DFT results

crystal & space group & method & first-neighbor distance r(Pd–Sn) [Å] & first-neighbor distance r(Ca–Sn) [Å] & first-neighbor distance r(Ca–Pd) [Å] \\
\hline
intermetallic Ca3Pd4Sn4 & Immm & r2SCAN & 2.63 & 3.26 & 3.32 \\